{"formula": "magnesium silicon phosphide", "sg": "Cm", "xc": "PET-MAD-S 1.6 (machine-learned potential)", "formation energy [eV atom⁻¹]": -0.46}
{"formula": "Ta2ZrAsP2", "sg": "Amm2", "xc": "optB88-vdW", "electronic density of states near the Fermi level (within about 0.2 eV) [states/eV per atom]": 0.756}
{"formula": "Mg2Sc2Au4B", "sg": "I4/mmm", "xc": "r²SCAN", "density [g/cm³]": 9.775, "mean NN distance [Å]": 2.380, "lattice constant a [Å]": 6.588, "c-axis lattice parameter [Å]": 7.336, "avg. 1NN shell distance (Au site) [Å]": 2.176}
{"formula": "BeZnSnPbAs4", "sg": "I-4", "xc": "HSE12", "harmonic mean of the directional hole effective masses [m_0]": 0.119}
{"formula": "CaPb2Br6", "sg": "R-3m", "xc": "r2SCAN+rVV10", "m_e* [m_0]": 0.44}
{"formula": "HfNi5", "sg": "Cmmm", "case": "biaxially strained by -3% in the (100) plane", "xc": "PET-OMAD-S (machine-learned potential)", "elastic strain energy [meV atom⁻¹]": 18.65, "mean biaxial stress (tension positive) [GPa]": -9.006}
{"formula": "SrGaInS4", "sg": "P4/nbm", "xc": "PBEsol", "formation energy [eV atom⁻¹]": -1.09}
{"formula": "CaCuGa6", "sg": "P4/mmm", "xc": "PBEsol", "remark": "doubtful", "c-axis lattice parameter [Å]": 7.777}
{"formula": "LiAgGa2S4", "sg": "I-42m", "xc": "vdW-DF2", "Voigt–Reuss–Hill shear modulus [GPa]": 20.78, "polycrystalline Young's modulus (Hill) [GPa]": 54.32, "C11 [GPa]": 65.44, "C12 [GPa]": 43.74, "C13 [GPa]": 34.69, "C33 [GPa]": 65.36}
{"formula": "RuIn2", "sg": "Fddd", "case": "at 3 GPa", "xc": "r²SCAN", "cell volume per atom [Å³ per atom]": 17.9}
{"formula": "NbW2MoC4", "sg": "Cmm2", "xc": "PBEsol", "remark": "without LO-TO splitting", "highest-frequency Γ mode without LO–TO splitting [1/cm]": 665}
{"formula": "ZrAuGa", "sg": "F-43m", "xc": "PBEsol", "calculated VBM–CBM gap [eV]": 0.62}
{"formula": "KRbH2F4", "sg": "I422", "case": "at a pressure of 2 GPa", "xc": "PBEsol", "low-frequency dielectric constant": 5.7}
{"formula": "WAu5", "sg": "R32", "xc": "vdW-DF-cx", "remark": "doubtful: it includes the strain energy of another functional's geometry", "formation energy [eV atom⁻¹]": 0.38}
{"formula": "sodium hexafluorohafnate", "sg": "P-31m", "xc": "PBEsol", "remark": "doubtful: two programs disagree under PBEsol", "harmonic mean of the directional hole effective masses [m_0]": 2.605}
{"formula": "RuGe", "sg": "Pm-3m", "xc": "r²SCAN", "electronic density of states near the Fermi level (within about 0.4 eV) [states/eV per atom]": 0.215, "Voigt–Reuss–Hill shear modulus [GPa]": 76.73, "polycrystalline Young's modulus (Hill) [GPa]": 207.3, "C11 [GPa]": 430.8, "C12 [GPa]": 131.8, "C44 [GPa]": 47.39}
{"formula": "Os3As2", "sg": "P-3m1", "case": "under +3% shear between [0001] and [11-20]", "xc": "HSE06", "calculated VBM–CBM gap [eV]": 0.00}
{"formula": "aluminum phosphide", "sg": "P4_2/mnm", "case": "biaxially strained by +1.5% in the (100) plane", "xc": "HSE06", "calculated VBM–CBM gap [eV]": 2.36, "experimental value": "unstrained AlP (zincblende, F-43m): band gap 2.42 eV (300 K, indirect)"}
{"formula": "ordered Sn0.25Ge1.75C", "sg": "P3m1", "case": "+1% uniaxial deformation along [11-20], cell otherwise fixed", "xc": "r²SCAN", "mean NN distance [Å]": 2.091, "d_min(Ge–first shell) [Å]": 1.973, "largest Ge–ligand distance in the first coordination shell [Å]": 2.450}
{"formula": "SrZrAg2", "sg": "P4/mmm", "xc": "PET-OMat-S (machine-learned potential)", "C44 [GPa]": 21.50, "ν_H": 0.322}
{"formula": "Cd2MnSe3", "sg": "P6_3mc", "case": "at the lattice parameters of Cd2MnS3", "xc": "HISS", "calculated VBM–CBM gap [eV]": 2.14}
{"formula": "KScTi2O6", "sg": "Imm2", "xc": "r²SCAN", "remark": "doubtful", "m_e* [m_0]": 1.40}
{"formula": "Pt5Ag", "sg": "Cmmm", "case": "at the lattice parameters of Pt5Cu", "xc": "MACE-MPA-0 (machine-learned potential)", "lowest zone-centre optic mode frequency (negative when imaginary) [1/cm]": 98.54}
{"formula": "Ca2Pb3O8", "sg": "C2/m", "xc": "HSE06", "calculated minimum direct energy gap [eV]": 2.646}